Ga₂SeS (P6₃mc), two-dimensional crystal, thickness of 4 layers by HSE06@PBE (remark: doubtful) → CBM depth below vacuum 3.37 eV